DFT results

free-standing (110) slab of polar orthorhombic (Pca21) Hf0.5Zr0.5O2 with 8 cation layers, spontaneous polarization along c, Hf/Zr/Hf/Zr plane sequence, top and bottom surfaces each with 3 NH3 added per 37 Å²; r2SCAN+rVV10 (remark: the same calculation in HSE06 missed its lab check; some molecules are loosely bound and turn easily; sensitive to the arrangement of H; the k-mesh can miss a band edge); depth of the bulk valence band maximum below the average of the two surface vacuum levels: 5.43 eV
unsupported c-ZrO2(111) film (P-43m, 5 cation layers), with 2 NH in place of 2 O per face in a 45 Å² surface unit cell; one-shot HSE06 on r2SCAN+rVV10 orbitals and geometries (remark: not checked against measurements; the film left that phase as it relaxed, and what it became depends on the search; sensitive to the arrangement of H; the k-mesh can miss a band edge); ionisation energy (mean of both faces): 6.09 eV; electron affinity referenced to the mean vacuum level of the two surfaces: 1.56 eV; calculated electronic band gap (counting any surface states): 4.5 eV
freestanding (-111)-oriented monoclinic HfO2 (P21/c) thin film with a thickness of 8 cation layers, nothing adsorbed on either face; r2SCAN+rVV10 (remark: not checked against measurements; the k-mesh can miss a band edge); ionisation energy (mean of both faces): 6.84 eV; electron affinity referenced to the mean vacuum level of the two surfaces: 2.70 eV; calculated electronic band gap (counting any surface states): 4.2 eV
I41/amd TiO2 (anatase) as a freestanding (112) slab 6 cation layers thick, adsorbate density 1 H2O/29 Å² on each face; one-shot HSE06 on r2SCAN+rVV10 orbitals and geometries (remark: this method missed its lab check; sensitive to the arrangement of H; the k-mesh can miss a band edge); depth of the bulk valence band maximum below the average of the two surface vacuum levels: 8.04 eV